Computed values

At the r2SCAN level, an O atom (bonded to 1 In and 2 Ga; 2.90 Å from the defect) at interstitial H (charge +1; as a hydroxyl; nearest metals Ga at 2.4 Å, Ga at 2.6 Å, Ga at 2.9 Å, Ga at 2.9 Å and In at 3.1 Å) in amorphous indium-gallium oxide (1:5 In:Ga) (remark: such values missed their lab check; a learned potential made the glass; includes a lasting rearrangement of the glass) shows a C_Q(¹⁷O) of 4.67 MHz and an EFG asymmetry parameter η of 0.54. According to HSE06, the Ca_Y-Ca_Y complex in cubic Y2O3 (Ia-3) (lowest-energy configuration for each charge state) (remark: the pair may not be bound; not checked against measurements) has a (-2/0) level relative to the valence band maximum of 1.12 eV, a pressure coefficient of the (0/-2) transition level relative to the valence band maximum of -2 meV/GPa and a d(E_C − E_T)/dp, 0/-2 level of 31 meV/GPa. According to transition-state theory on rev-vdW-DF2 with r2SCAN+rVV10's prefactor, a lone hydrogen adatom on monolayer WS2 (remark: the same calculation in r2SCAN+rVV10 missed its lab check on barriers) has an adatom hop rate per path along the easy diffusion direction at 25 °C of 1.6e+10 s⁻¹, an adatom hop rate per path along the easy diffusion direction at 100 °C of 6.7e+10 s⁻¹, an adatom hop rate per path along the easy diffusion direction at 250 °C of 3.7e+11 s⁻¹ and an adatom hop rate per path along the easy diffusion direction at 400 °C of 1e+12 s⁻¹. According to HSE06 ΔSCF, an O atom (bonded to 1 H at 0.96 Å and 2 Hf at 2.00 to 2.33 Å; bonded to the added H; 2.9 Å into the amorphous HfO2 from the SiO2/HfO2 interface nearest the channel's lower face) at interstitial H (charge +1; 2.4 Å into the amorphous HfO2 from the SiO2/HfO2 interface nearest the channel's lower face) in a stack of HfO2/SiO2 on Si(110) (remark: atoms' shifts narrowly missed their lab check; one small model of the interface) has an E_B(O 1s, with defect) − E_B(O 1s, same atom without defect) of 2.51 eV. According to PBEsol ΔSCF on r2SCAN+rVV10 geometries, a surface O atom (bonded to 2 H and Hf; donating an H bond to O; 0.2 Å below the adsorbate-free surface's top heavy atom) beside intact adsorbed RuO4 on hydroxylated m-HfO2(-111) surface with terminal OH, bridging OH and H2O coverages of 2.3, 2.3 and 2.3 nm⁻² (coverage = 0.76/nm2) (remark: its lab check passed, but had no case like this; a bond of the surface opens) has a BE(O 1s) relative to E_vac of the surface prior to adsorption (single-line experimental calibration) of 538.23 eV and an O 1s chemical shift referenced to the substrate's own O 1s line of 3.34 eV. According to harmonic transition-state theory on r2SCAN+rVV10//rev-vdW-DF2, the reaction Co(acac)3* → Co(CH3C(O)CHC(CH2)O)(acac)2* + H* on Co/Si-terminated CoSi(100) precovered with 5.1 Cl per nm² (1.56 nm² cell, acac: acetylacetonate) (remark: the same calculation in rev-vdW-DF2 missed its lab check on clean surfaces' barriers; the energy of spin polarization is rev-vdW-DF2's; the slab's lower magnetic state isn't used; may be too fast, as any rise to the separated fragments isn't counted) has a log10 of the forward rate constant in s⁻¹ at 200 °C of -6.1, a log10 of the forward rate constant in s⁻¹ at 300 °C of -3.6, a log10 of the forward rate constant in s⁻¹ at 400 °C of -1.9 and a log10 of the probability of reaction per impinging gas molecule at 300 °C, provided the layer does not block it of -16.6. According to PBE0-D3(BJ)//ωB97X-D3(BJ), the gas-phase oxidative addition of SiH2Cl2 to the rhodium complex Rh(hfac)(CO), yielding RhH(SiHCl2)(hfac)(CO) (hfac: hexafluoroacetylacetonate) (remark: the same calculation in ωB97M-V missed its lab check on transition metals' reaction enthalpies) has a reaction enthalpy ΔH_r (298 K) of -183.8 kJ mol⁻¹. At the PBEsol on HSE06 geometries level, the N_O-N_O complex in zircon (ZrSiO4) (charge -1, spin 1/2, about C1 symmetry, nucleus: Zr with 7 O at 2.12 to 2.35 Å and 1 N at 2.19 Å, 4.77 Å from the atom with the most spin) (remark: this charge is never the stable one) shows an e²qQ/h (⁹¹Zr) of 18.1 MHz and a net unpaired spin inside the atomic Voronoi polyhedron of 0.015 electrons. According to r2SCAN, interstitial Zn (Zn_i) diffusion in theta-Al2O3 (path: the lowest for long-range travel along one line, charge 0) (remark: not checked against measurements) has a migration barrier E_m of 0.49 eV. At the r2SCAN+rVV10//rev-vdW-DF2 level, bond cleavage in HCOOH* to yield HCOO* and H* on Mo(321) with an acetylacetonate adlayer of 1.8 ligands nm⁻² (1.67 nm² cell, acac: acetylacetonate) (remark: the same calculation in rev-vdW-DF2 missed its lab check on clean surfaces' barriers; the layer has a lower arrangement that the search missed; any barrier to entering the layer is left out) shows a transition-state energy relative to the gas-phase reactant of -1.58 eV. According to r2SCAN on r2SCAN+rVV10 geometries, a C atom (bonded to 3 H and C) of intact adsorbed HNEtMe on Ru(0001)-(2×2) with 0.25 ML of O in hcp sites (coverage = 0.99/nm2) has a ground-state partial charge on C from Bader analysis of 0.03 e. At the rev-vdW-DF2 level, atomic H adsorbed on Al/Ni-terminated NiAl(110) precovered with 3.0 Me-amd per nm² (1.64 nm² cell, Me-amd: N,N'-dimethylacetamidinate) (remark: this method missed its lab check on clean surfaces; the clean surface's cell may differ in width) shows a weakening of adsorption relative to the clean surface (positive if weaker) of -0.12 eV. At the DD-r2SCAN level, Os_Al in w-AlN (μ_tot(q = +3) = 2 μB, μ_tot(q = +2) = 1 μB) (remark: such values missed their lab check) shows a lattice relaxation energy in charge state +3, starting from the relaxed structure of charge state +2 of 0.73 eV, an electron–phonon coupling strength (Huang–Rhys factor) in charge state +3, from the geometry of charge state +2 of 16, an effective phonon energy ħΩ in charge state +3, along the +3/+2 configuration coordinate of 36 meV, a lattice relaxation energy in charge state +2, starting from the relaxed structure of charge state +3 of 0.73 eV, an electron–phonon coupling strength (Huang–Rhys factor) in charge state +2, from the geometry of charge state +3 of 16 and an effective phonon energy ħΩ in charge state +2, along the +3/+2 configuration coordinate of 37 meV. At the r2SCAN on HSE06 geometries level, the Si_Zr-O_i complex in baddeleyite (ZrO2) (charge +1, spin 1/2, about C1 symmetry, nucleus: O with 4 Zr at 2.13 to 2.27 Å, 3.62 Å from the atom with the most spin) shows a nuclear quadrupole coupling constant of ¹⁷O of -0.81 MHz and a net unpaired spin inside the atomic Voronoi polyhedron of 0.021 electrons. At the r2SCAN ΔSCF on r2SCAN+rVV10 geometries level, a C atom (bonded to H, O and 2 C) of intact adsorbed AlMe2(OiPr) on clean Al(111) surface (coverage = 0.91/nm2) (remark: not checked against measurements) shows a core-level C 1s binding-energy shift (relative to C bonded to H, O and 2 C in gaseous AlMe2(OiPr), after adding the adsorbate-free surface's work function) of -1.08 eV, an initial-state part of the C 1s shift (relative to C bonded to H, O and 2 C in gaseous AlMe2(OiPr), after adding the adsorbate-free surface's work function) of 1.01 eV and a final-state (screening) part of the C 1s shift (relative to C bonded to H, O and 2 C in gaseous AlMe2(OiPr), after adding the adsorbate-free surface's work function) of -2.09 eV. At the TASK on r2SCAN+rVV10 geometries level, 2H-WSe2 (P63/mmc) with Fe on 4.17% of the W sites (6.7×10²⁰ cm⁻³) (bulk layered crystal, periodic array of neutral dopants, at the undoped r2SCAN+rVV10 lattice, site symmetry -6m2, no spin-orbit coupling) (remark: not checked against measurements; another form is close in energy, and other methods may prefer it) shows a separation above the conduction band edge of the valley at 0.25 of the way from K to H, undoped host of 0.097 eV and a K valley depth below the valence band maximum (undoped host) of 0.222 eV. At the r2SCAN level, a Zn atom (bonded to 4 O; 3.34 Å from the defect) at interstitial H (charge -1; as H on metal; nearest metals Zn at 1.7 Å, Zn at 2.0 Å, Zn at 2.4 Å, Zn at 2.5 Å and Zn at 2.9 Å) in amorphous gallium-zinc oxide (1:5 Ga:Zn) (remark: not checked against measurements; a learned potential made the glass; usually not the lowest form at this charge; without the cell's charged background, about 0.2 eV higher per unit of positive charge; with the core hole its sign may differ) shows an initial-state Zn 1s core-level shift (CLS) from the mean Zn binding energy in the defect-free film of 0.05 eV and a defect-induced initial-state shift in the Zn 1s binding energy of the same atom of 0.04 eV. According to PBEsol, a single Co atom adsorbed on Zn(0001) (remark: the same calculation in r2SCAN+rVV10 missed its lab check on metal adatoms; the adatom is metastable, as it's lower once it enters or rearranges the surface; functionals disagree on its spin) has an atomic adsorption energy with respect to the isolated atom (negative means binding) of -3.051 eV. According to r2SCAN, the C11b MoSi2(110) / 4 atomic planes of bcc W(110) / C11b MoSi2(110) junction (stacking sequence from the bottom, 4:10:4 surface-cell match, coherency strain at most 0.7%, relative azimuthal rotation of close-packed rows between neighbours 4° then 4°) (remark: an idealized interface) has an interlayer spacing (between the lower MoSi2 and the W) of 2.32 Å, a shortest Si–W bond length across the MoSi2(bottom)/W interface of 2.60 angstrom and a shortest Mo–W bond length across the MoSi2(bottom)/W interface of 2.73 angstrom. At the HSE06 level, Ag_Hf in ordered Hf0.5Zr0.5O2 (Pc) (polar orthorhombic phase, Hf and Zr in alternate (001) planes, charge +1, spin 1, about C1 symmetry, nucleus: O with 2 Zr at 2.10 to 2.11 Å, 1 O at 2.19 Å and 1 Hf at 2.67 Å, 4.67 Å from the atom with the most spin) (remark: a lower, rearranged state exists) shows a ¹⁷O A-tensor eigenvalue of smallest magnitude of 22.9 MHz, a principal component of A(¹⁷O) with the second-largest magnitude of 23.4 MHz, a ¹⁷O principal hyperfine coupling constant (largest in magnitude) of -116 MHz and a core spin-polarisation contribution to A_iso(¹⁷O) of 40.2 MHz. According to r2SCAN, Te_O in cubic In2O3 (μ_tot(q = +4) = 0 μB, μ_tot(q = +3) = 1 μB) (remark: it has rearranged away from the named sites; one charge is never the lowest (negative U); the host also self-traps holes; from an extrapolated curve; such barriers missed their lab check, and real ones can be far lower) has a non-radiative hole-capture barrier by Marcus theory, starting from charge state +3 of 0.01 eV. At the harmonic transition-state theory on optB88-vdW//rev-vdW-DF2 level, the reaction SiH2I2* → SiH2I* + I* on Si-terminated IrSi(011) (axes b < a < c) precovered with 2.5 CH2CHCH2 per nm² (surface cell area 1.57 nm²) (remark: the same calculation in rev-vdW-DF2 missed its lab check on clean surfaces' barriers; any barrier to entering the layer is left out; the saddle is mainly another motion than the bond's breaking) shows a log10 of the probability of reaction per impinging gas molecule at 300 °C, provided the layer does not block it of -6.0. At the r2SCAN with half a core hole level, an O atom (neighbours Zn at 1.82 Å (which has 3 O), In at 2.07 Å (6 O), In at 2.12 Å (5 O)) in low-density non-crystalline InGaZnO4 (mass density 4.75 g/cm³) (defect-free quenched configuration #7, spectral broadening 1 eV, measured ZnO peak used as the energy calibration standard) (remark: not checked against measurements; a learned potential made the glass) shows a cross section at the 1st of 3 maxima in the O K-edge NEXAFS spectrum of 0.97 Mb, a σ_peak (O K-edge, 2nd of 3 peaks) of 0.72 Mb and an O K-edge absorption cross section at the 3rd of 3 peaks of 0.77 Mb. According to LDA, Ge/Sn co-doped tetragonal ZrO2 (P42/nmc) with 6.25% Ge and 6.25% Sn on the cation sites (fully relaxed, single Zr28Ge2Sn2O64 SQS) (remark: the same calculation in r2SCAN+rVV10 missed its lab check; the cell is held, and may deform if free; functionals disagree widely) has a direction-averaged clamped-strain static permittivity of 34.9, a smallest principal component of the clamped static dielectric tensor of 21.0, an ε_2^S (static, ε_1^S ≤ ε_2^S ≤ ε_3^S, principal values) of 41.3 and a largest eigenvalue of the static dielectric tensor at fixed strain of 42.5. At the r2SCAN+rVV10 level, the reaction H2O(g) → O(surface) + H2(g) on O adsorbed on clean Ir(100), coverage 10.2 nm⁻² (1.18 nm² surface cell) (remark: this method missed its lab check; a rebuilt layer, which a real surface needn't reach) shows a cumulative average reaction energy up to this coverage, starting from zero of 0.58 eV. At the r2SCAN+rVV10//rev-vdW-DF2 level, SiH2Cl2_ads on rhodium (100) (remark: the same calculation in rev-vdW-DF2 missed its lab check on binding energies; some starts fell apart, so it may be short-lived) shows a Gibbs free energy change on adsorption (harmonic) at 200 °C and 10 Pa of 0.30 eV, a Gibbs free energy change on adsorption (harmonic) at 300 °C and 10 Pa of 0.54 eV and a Gibbs free energy change on adsorption (harmonic) at 400 °C and 10 Pa of 0.77 eV. At the r2SCAN level, an O atom (bonded to 2 Ga and 1 Zn; 2.86 Å from the defect) at interstitial H (charge -1; as H on metal; nearest metals Zn at 1.7 Å, Zn at 1.8 Å, Ga at 3.1 Å, Zn at 3.1 Å and Ga at 3.2 Å) in amorphous 3:2:1 indium-gallium-zinc oxide (remark: not checked against measurements; a learned potential made the glass; usually not the lowest form at this charge; without the cell's charged background, about 0.2 eV higher per unit of positive charge; with the core hole its sign may differ) shows an initial-state O 1s core-level shift (CLS) from the mean O binding energy in the defect-free film of 0.14 eV and a defect-induced initial-state shift in the O 1s binding energy of the same atom of -0.16 eV. At the DD-RSH-CAM level, K_i in orthorhombic Sb2S3 (remark: the carriers may be the host's own; a lower state may be missing; a further charge may be stable; this method missed its lab check) shows a sole stable charge state of 1 e. According to r2SCAN, an O vacancy near the interface of Hf0.5Zr0.5O2/SiO2 on Si(001) (2.7 Å into the amorphous Hf0.5Zr0.5O2 from interface 2, the first interface of SiO2 with Hf0.5Zr0.5O2, at a site bonded to 1 Hf + 2 Zr, Fermi level at the VBM of Si, against O2 molecules) (remark: one site in one model; includes a wider rearrangement of the stack; not converged with the cell's size; a lower structure may be missing; not checked against measurements) has an E^f (q = +2) of 5.36 eV. According to RPBE on rescaled rev-vdW-DF2 geometries, a layer of atomic N on the Si-terminated tetragonal WSi2(112) surface (9.7 N/nm²) (remark: the same calculation in rev-vdW-DF2 missed its lab check on pure metals; the layer reconstructs the surface, and other reconstructions may be lower; metastable, as a structure with one of the layer's atoms under the surface lies lower) has an average adsorption energy per N atom relative to NH3(g) − 3/2 H2(g), negative if exothermic of 0.46 eV. At the DD-PBE0 on HSE06 geometries level, the Ge_Ga-O_i complex in beta-Ga2O3 (charge 0, spin 1/2, on the Ga site with 4 O at a mean 1.84 Å, about C1 symmetry, nucleus: O with 1 Ge at 1.80 Å and 2 Ga at 1.92 to 1.94 Å, 2.47 Å from the atom with the most spin) (remark: this charge is never the stable one) shows an a_iso(¹⁷O) of -9.88 MHz, an anisotropic ¹⁷O hyperfine coupling constant b (A∥ = a + 2b) of -5.14 MHz, a nuclear quadrupole coupling constant of ¹⁷O of 6.45 MHz and a net unpaired spin inside the atomic Voronoi polyhedron of 0.026 electrons. At the ωB97X-D3(BJ) level, gas-phase ligand exchange between RuCl4 and SiH2I2 to form RuCl3I and SiH2ClI (remark: a ground state's spin is unsure) shows a length of the first reactant's ruthenium–chlorine bond undergoing reaction of 2.16 angstrom, a Mayer bond order in reactant 1 of the Ru–Cl bond involved in the reaction of 1.10 and a Hirshfeld partial charge on the Ru atom of the first reactant of 0.51 e.